DFT results

| Formula | Space group | Theory | Result |
|---|---|---|---|
| SrCaAu4 | Immm | r2SCAN meta-GGA | mean Bader basin volume (Sr) 18.6 Å³; mean Bader basin volume (Ca) 13.9 Å³; mean Bader basin volume (Au) 27.9 Å³ |
| Ca3MgSc3Se8 | R-3m | r2SCAN meta-GGA | mean Bader basin volume (Ca) 13.6 Å³; mean Bader basin volume (Mg) 6.0 Å³; mean Bader basin volume (Sc) 11.2 Å³; mean Bader basin volume (Se) 34.9 Å³ |